DFT results

r²SCAN run on O vacancy with added H and F near the interface of nitrided SiO2 on the polar faces of 4H-SiC, 0.9 Å into the amorphous SiO2 from interface 1, the Si face, (0001), of 4H-SiC against nitrided SiO2 (remark: one site in one model; the same calculation in HSE06 missed its lab check) finished: position of the +2/0 charge transition level relative to the valence-band maximum of 4H-SiC = 0.22 eV